DFT results

Q: What does DFT (r2SCAN) give for an O atom (bonded to 1 In and 2 Ga; 3.60 Å from the defect) at an O vacancy (charge 0; the missing O was bonded to 2 In and 1 Ga; nearest metals Ga at 1.5 Å, In at 1.7 Å, In at 2.7 Å, Ga at 3.1 Å and Ga at 3.2 Å) in In-Ga-O in the amorphous phase (In:Ga at. ratio 1:1) (remark: such values missed their lab check; a learned potential made the glass)?
A: The quadrupole coupling C_Q of ¹⁷O is 4.73 MHz and the field-gradient asymmetry η is 0.12.

Q: What does DFT (r2SCAN) give for an O atom (bonded to 1 In, 1 Ga and 1 Zn at 1.84 to 2.14 Å) in In-Ga-Zn oxide (amorphous, 5:1:6 metal atomic ratio) (non-defective cell, melt-quench realization 4) (remark: such values missed their lab check; a learned potential made the glass)?
A: The quadrupole coupling C_Q of ¹⁷O is -4.79 MHz and the field-gradient asymmetry η is 0.87.

Q: What does HSE06 on r²SCAN geometries give for an O atom (bonded to 2 In, 1 Ga and 1 Zn; to 1 In, 1 Ga and 1 Zn without the defect; 3.64 Å from the defect) at an O vacancy holding one H (charge -1; as H on metal; the missing O was bonded to 1 In, 1 Ga and 2 Zn; nearest metals Ga at 1.7 Å, Zn at 2.0 Å, Zn at 2.4 Å, In at 3.1 Å and Ga at 3.2 Å) in a-InGaZnO4 (remark: such values missed their lab check; a learned potential made the glass; it may ionize in a larger cell; metals trap two of the electrons, and in HSE06 such forms are almost never as stable as charge +1)?
A: The quadrupole coupling C_Q of ¹⁷O is 3.01 MHz.

Q: What does LAK on r²SCAN geometries give for an O atom (bonded to 1 In, 1 Ga and 2 Zn; 3.45 Å from the defect) at interstitial H (charge -1; as a hydroxyl; nearest metals Zn at 2.4 Å, Zn at 2.6 Å, In at 2.7 Å, In at 2.7 Å and Zn at 2.8 Å) in In-Ga-Zn oxide (amorphous, 2:1:3 metal atomic ratio) (remark: such values missed their lab check; a learned potential made the glass; it may ionize in a larger cell; metals trap two of the electrons, and in HSE06 such forms are almost never as stable as charge +1; includes a lasting rearrangement of the glass)?
A: The quadrupole coupling C_Q of ¹⁷O is 3.40 MHz.

Task: estimate the LAK on r²SCAN geometries result for an O atom (bonded to 3 In and 1 Zn; 3.19 Å from the defect) at an O vacancy holding one H (charge +1; as H on metal; the missing O was bonded to 1 In and 2 Zn; nearest metals Zn at 1.8 Å, In at 2.0 Å, Zn at 3.0 Å, Zn at 3.1 Å and Ga at 3.1 Å) in In-Ga-Zn oxide (amorphous, 1:1:4 metal atomic ratio) (remark: such values missed their lab check; a learned potential made the glass).
Answer: quadrupole coupling C_Q of ¹⁷O 1.40 MHz

Q: What does HSE06 on r²SCAN geometries give for an O atom (bonded to 3 Ga; 3.27 Å from the defect) at interstitial H (charge +1; as a hydroxyl; nearest metals Ga at 2.4 Å, Ga at 2.4 Å, Ga at 2.7 Å, Ga at 2.7 Å and Ga at 2.7 Å) in a-Ga2O3 (remark: such values missed their lab check; a learned potential made the glass)?
A: The quadrupole coupling C_Q of ¹⁷O is 6.27 MHz.

Task: estimate the HSE06 on r²SCAN geometries result for an O atom (bonded to 1 In, 1 Ga and 2 Zn at 1.83 to 2.56 Å) in In-Ga-Zn oxide (amorphous, 2:1:1 metal atomic ratio) (non-defective cell, melt-quench realization 4) (remark: such values missed their lab check; a learned potential made the glass; the sign means little, as η is near 1).
Answer: quadrupole coupling C_Q of ¹⁷O -3.11 MHz

Task: estimate the LAK on r²SCAN geometries result for an O atom (bonded to 2 In and 2 Ga; 3.09 Å from the defect) at an O vacancy holding one H (charge -1; as H on metal; the missing O was bonded to 2 In and 1 Ga; nearest metals Ga at 1.5 Å, In at 2.0 Å, In at 2.4 Å, Ga at 3.0 Å and Ga at 3.4 Å) in In-Ga-O in the amorphous phase (In:Ga at. ratio 1:2) (remark: such values missed their lab check; a learned potential made the glass; metals trap two of the electrons, and in HSE06 such forms are almost never as stable as charge +1).
Answer: quadrupole coupling C_Q of ¹⁷O -2.10 MHz

Q: What does DFT (r2SCAN) give for an O atom (bonded to 2 In and 1 Ga at 1.85 to 2.18 Å) in In-Ga-O in the amorphous phase (In:Ga at. ratio 3:1) (non-defective cell, melt-quench realization 1) (remark: such values missed their lab check; a learned potential made the glass)?
A: The quadrupole coupling C_Q of ¹⁷O is 5.53 MHz and the field-gradient asymmetry η is 0.66.

Q: What does LAK on r²SCAN geometries give for an O atom (bonded to 2 In and 2 Zn at 1.95 to 2.40 Å) in In-Ga-Zn oxide (amorphous, 5:1:3 metal atomic ratio) (non-defective cell, melt-quench realization 4) (remark: such values missed their lab check; a learned potential made the glass)?
A: The quadrupole coupling C_Q of ¹⁷O is 2.44 MHz.

Q: What does HSE06 on r²SCAN geometries give for an O atom (bonded to 3 In and 1 Zn; 3.90 Å from the defect) at interstitial H (charge -1; as H on metal; nearest metals In at 1.8 Å, In at 2.0 Å, In at 2.9 Å, In at 2.9 Å and In at 3.0 Å) in In-Zn-O in the amorphous phase (In:Zn at. ratio 1:1) (remark: such values missed their lab check; a learned potential made the glass; usually not the lowest form at this charge)?
A: The quadrupole coupling C_Q of ¹⁷O is 2.93 MHz.

Task: estimate the HSE06 on r²SCAN geometries result for an O atom (bonded to 1 In, 1 Ga and 1 Zn; 2.93 Å from the defect) at an O vacancy holding two H (charge +2; as one H on metal and a hydroxyl; the missing O was bonded to 1 In, 2 Ga and 1 Zn; nearest metals Ga at 1.7 Å, Ga at 2.2 Å, In at 2.4 Å, Zn at 2.5 Å and Zn at 3.6 Å) in In-Ga-Zn oxide (amorphous, 1:2:1 metal atomic ratio) (remark: such values missed their lab check; a learned potential made the glass).
Answer: quadrupole coupling C_Q of ¹⁷O 4.97 MHz